{"compound": "Nd2CuAlO6", "space_group": "P21/c", "system": "(010) surface", "method": "DFT (r2SCAN)", "surface energy σ [J m⁻²]": 1.50}